Simulation summary

compound	system	theory	remark	result
α-cristobalite SiO2(101) with an F coverage of 4.9 nm⁻²	ligand transfer F* + AlCl2(CH3) → Cl* + AlFCl(CH3), which hands Cl to a top Si atom (originally bonded to 3 O and 1 F), surface unit cell of 1.63 nm²	transition-state theory on HSE06-D3(BJ)//r²SCAN+rVV10	r2SCAN+rVV10 missed its lab check on barriers; a higher saddle may lie on the way; the products lie above the transition state	log10(rate/s⁻¹) per free site, from the gas at 1 Torr and 150 °C -3.3; log10(rate/s⁻¹) per free site, from the gas at 1 Torr and 250 °C -2.7; log10(rate/s⁻¹) per free site, from the gas at 1 Torr and 350 °C -2.2; log10(k/s⁻¹) from the adsorbed state at 150 °C 1.4; log10(k/s⁻¹) from the adsorbed state at 250 °C 3.4; log10(k/s⁻¹) from the adsorbed state at 350 °C 4.7
hydrogen-terminated Si(001)-2×1 surface	reaction Si3H8(g) + H* → Si2H5* + SiH4(g) (exchange with a surface group; the molecule's Si atom gives one of its own H atoms to the leaving group, and takes the surface's) at a surface Si atom, surface cell area 2.36 nm²	transition-state theory on ωB97M-V//r²SCAN+rVV10 with a CCSD(T) cluster correction	not checked against measurements	log10(rate/s⁻¹) per free site from the gas at 1 Torr, 400 °C -8.2; log10(rate/s⁻¹) per free site from the gas at 1 Torr, 600 °C -6.0; log10(rate/s⁻¹) per free site from the gas at 1 Torr, 800 °C -4.5; log10(rate/s⁻¹) per free site from the gas at 1 Torr, 1000 °C -3.5; log10(k/s⁻¹) from the adsorbed state at 400 °C -0.3; log10(k/s⁻¹) from the adsorbed state at 600 °C 2.7